Formula; System; Functional; Remark; Result
polar orthorhombic (space group No. 29) ZrO₂ co-substituted with Y (6.25% of cation sites) and Si (3.12% of cation sites) plus compensating O-site vacancies (1.56% of O sites); stress-free, one quasi-random Zr29Y2SiO63 cell, single domain, axis 1 the long one and 3 along the polarization as counted from fluorite; r²SCAN+rVV10; "not checked against measurements; functionals disagree widely"; e33 -0.76 C m⁻²
aqueous [Co(H2NSO3)(H2O)5]⁺; "octahedral, quartet, ligand bound by 1 amide N; ligand, in any protonation state: sulfamate"; ωB97M-V/SMD//B3LYP-D4 with no outer waters; -; "Wiberg bond order from Co to the ligand's amide N 0.17; lowest Co–OH2 Wiberg bond index 0.16; highest Wiberg bond index (WBI) between Co and a coordinated water molecule 0.17"
clean m-HfO₂(1̄11); N atom (bonded to N and O) of intact adsorbed N2O, coverage 0.76 per nm²; r²SCAN on r²SCAN+rVV10 geometries; less sure, as electrons probably drifted into a level that the hole pulls down; "Bader atomic charge q(N) in the core-hole final state, hole charge counted -0.38 e; ΔN_Bader of the adsorbate (core-hole state minus ground state, overestimates charge transfer) 0.49"
GaN(0001), with three Cl for every four top Ga atoms; etch step *GaCl2 + *N + HF(g) + HF(g) → *GaCl2-F + *N-H + HF(g) (HF splitting its H-F bond over GaCl2 and N, with a second HF as the proton's relay), 1.05 nm² cell; ωB97M-V//r²SCAN+rVV10; "not checked against measurements; the polar slab has an unscreened field"; total adsorption energy of both molecules before reaction, negative if bound -0.97 eV
gas-phase dissociative electron attachment e⁻ + RuEt(CO) → Ru(CO)⁻ + C2H5; -; r²SCAN-D4//ωB97X-D3(BJ); not checked against measurements; reaction threshold energy from thermochemistry at 0 K 1.17 eV
O-covered Ir(111) (0.25 ML, fcc sites, 2×2); "surface O atom (bonded to Ir, and to C of the adsorbate; 0.9 Å above the adsorbate-free surface's top heavy atom) beside reacted HCHO (split into CHO (on Ir and O) and H (on Ir)), coverage 0.98 per nm²"; r²SCAN+rVV10; other products may be lower; "oxygen–iridium bond length 2.10 angstrom; O–C(ads) bond length 1.26 angstrom"
amorphous GaZnO_x (Ga/Zn = 2/1); "O atom (neighbours Ga at 1.89 Å (which has 3 O), Ga at 1.89 Å (4 O), Ga at 1.89 Å (3 O); 2.65 Å from the defect) at an O vacancy holding one H (charge 0; as H on metal; the missing O was bonded to 2 Ga and 1 Zn; nearest metals Zn at 1.9 Å, Ga at 2.0 Å, Ga at 2.5 Å, Ga at 2.7 Å and Ga at 3.2 Å)"; HSE06 on r²SCAN geometries; "not checked against measurements; a learned potential made the glass; this form is never the stable one in HSE06"; "contact hyperfine parameter for O-17 -74.0 MHz; ¹⁷O hyperfine coupling A_xx (smallest-magnitude principal value) -57.0 MHz; principal ¹⁷O HFCC (middle in magnitude) -57.0 MHz; principal ¹⁷O hyperfine coupling constant of largest magnitude -108 MHz"
0.25 ML O(hcp)/Ru(0001)-(2×2); "O atom (bonded to C, and to Ru of the surface; one of 2 alike) of intact adsorbed CoCp(CO)2, coverage 0.99 per nm²"; RPBE ΔSCF on r²SCAN+rVV10 geometries; its lab check passed, but had no case like this; O 1s binding energy (referenced to the Fermi level, calibrated to one measured line) 530.99 eV